Calculated properties

Task: estimate the r2SCAN+rVV10 result for the reaction Hf(acnac)* + F* + Hacnac(g) → Hf(acnac)2* + HF(g) (acnac = 4-iminopent-2-en-2-olate) at a top Hf atom (originally bonded to already come out onto the surface, 6.3 Å from its site, and has 6 F) on F-terminated m-HfO2(-111) (18.3 F nm⁻²) (in a rebuilt form of the surface, 1.31 nm² cell) (remark: not checked against measurements; the surface has many rebuilt forms, and lower ones may exist; the surface is metastable, as it has a lower form).
Answer: ligand uptake energy (negative = exothermic) -0.79 eV

Q: What does HSE06-D3(BJ)//r2SCAN+rVV10 give for the reaction LaCl2* + F* + HCl(g) → LaCl3* + HF(g) at a top La atom (originally bonded to 9 F) on LaF3(0001) facet (1.33 nm² cell) (remark: not checked against measurements)?
A: The ligand uptake energy (negative = exothermic) is -0.27 eV.

Task: estimate the RPBE//r2SCAN+rVV10 result for the reaction Si* + F* + HI(g) → SiI* + HF(g) at a top Si atom (originally bonded to 3 N and 1 F) on (0001) face of beta-Si3N4 bearing 6.0 fluorine atoms and 6.0 NH per square nanometer (1.50 nm² cell) (remark: not checked against measurements).
Answer: ligand uptake energy (negative = exothermic) 0.98 eV

Q: What does rev-vdW-DF2//r2SCAN+rVV10 give for the reaction Zr* + F* + Al(CH3)3(g) → Zr(CH3)* + AlF(CH3)2(g) at a top Zr atom (originally bonded to 6 F) on (100) crystal plane of beta-phase ZrF4, as a surface (1.54 nm² cell) (remark: not checked against measurements)?
A: The ligand uptake energy (negative = exothermic) is 0.29 eV.

Q: What does ωB97M-V//r2SCAN+rVV10 give for the reaction Hf* + F* + HBr(g) → HfBr* + HF(g) at a top Hf atom (originally bonded to 6 F) on amorphous HfOF2 (a-HfOF2) (1.39 nm² cell) (remark: not checked against measurements; one site of one small amorphous model)?
A: The ligand uptake energy (negative = exothermic) is 0.27 eV.

Q: What does r2SCAN+rVV10 give for the reaction AlCl3(NH3)* + NH3(g) → AlCl3(NH3)2* at a top Al atom (originally bonded to 3 O) on bare amorphous Al2O3 (1.11 nm² cell) (remark: not checked against measurements; a state may be metastable; one patch of a glass that a learned potential made)?
A: The ligand uptake energy (negative = exothermic) is -0.97 eV.

Q: What does ωB97M-V//r2SCAN+rVV10 give for the reaction Ag* + SMe2(g) → Ag(SMe2)* at a top Ag atom (originally bonded to 4 Cl) on AgCl(100) (1.81 nm² cell) (remark: not checked against measurements; the whole slab distorted, so it may not be the real surface)?
A: The ligand uptake energy (negative = exothermic) is -0.88 eV.

Task: estimate the RPBE//r2SCAN+rVV10 result for the reaction Ga(CH3COO)2* + F* + CH3COOH(g) → Ga(CH3COO)3* + HF(g) at a top Ga atom (originally bonded to 3 F and 2 O) on fluorinated β-Ga2O3(010) with 11.6 F/nm² (1.37 nm² cell) (remark: not checked against measurements; a state may be metastable; the surface is metastable, as it has a lower form).
Answer: ligand uptake energy (negative = exothermic) 0.94 eV

Q: What does rev-vdW-DF2//r2SCAN+rVV10 give for the reaction La* + Cl* + Hacac(g) → La(acac)* + HCl(g) at a top La atom (originally bonded to 8 Cl) on LaCl3(10-10) facet (1.96 nm² cell) (remark: not checked against measurements)?
A: The ligand uptake energy (negative = exothermic) is -0.22 eV.

Task: estimate the ωB97M-V//r2SCAN+rVV10 result for the reaction AlCl* + F* + HCl(g) → AlCl2* + HF(g) at a top Al atom (originally bonded to 5 F) on α-AlF3(11-20) (1.39 nm² cell) (remark: not checked against measurements; a state may be metastable).
Answer: ligand uptake energy (negative = exothermic) 0.76 eV

Task: estimate the rev-vdW-DF2//r2SCAN+rVV10 result for the reaction ScCl* + F* + SiCl4(g) → ScCl2* + SiFCl3(g) at a top Sc atom (originally bonded to 5 F) on ScF3(100) at its fivefold site (1.62 nm² cell) (remark: not checked against measurements; a state may be metastable).
Answer: ligand uptake energy (negative = exothermic) -0.05 eV

Task: estimate the r2SCAN+rVV10 result for the reaction Zr* + CO(g) → Zr(CO)* at a top Zr atom (originally bonded to already come out onto the surface, 6.4 Å from its site, and has 6 F) on F-terminated m-ZrO2(-111) (18.0 F nm⁻²) (in a rebuilt form of the surface, 1.33 nm² cell) (remark: not checked against measurements; a state may be metastable; the surface has many rebuilt forms, and lower ones may exist; the surface is metastable, as it has a lower form).
Answer: ligand uptake energy (negative = exothermic) -0.58 eV

Task: estimate the r2SCAN+rVV10 result for the reaction Mg* + Cl* + NH3(g) → Mg(NH2)* + HCl(g) at a top Mg atom (originally bonded to 5 Cl) on MgCl2(10-14) (1.56 nm² cell) (remark: not checked against measurements).
Answer: ligand uptake energy (negative = exothermic) 1.00 eV

Q: What does rev-vdW-DF2//r2SCAN+rVV10 give for the reaction Al(CO)* + CO(g) → Al(CO)2* at a top Al atom (originally bonded to 4 F and 2 O) on amorphous AlOF (in a rebuilt form of the surface, 1.39 nm² cell) (remark: not checked against measurements; a state may be metastable; one site of one small amorphous model)?
A: The ligand uptake energy (negative = exothermic) is 1.05 eV.

Q: What does rev-vdW-DF2//r2SCAN+rVV10 give for the reaction ZrCl2* + F* + SiCl4(g) → ZrCl3* + SiFCl3(g) at the added Zr atom (originally bonded to 6 F) on β-ZrF4(100) with one extra ZrF4 unit (1.54 nm² cell) (remark: not checked against measurements)?
A: The ligand uptake energy (negative = exothermic) is -0.23 eV.

Q: What does rev-vdW-DF2//r2SCAN+rVV10 give for the reaction ZnCl2(THF)* + THF(g) → ZnCl2(THF)2* at a top Zn atom (originally bonded to 3 O) on clean w-ZnO(10-10) (1.34 nm² cell) (remark: not checked against measurements; a state may be metastable)?
A: The ligand uptake energy (negative = exothermic) is -0.63 eV.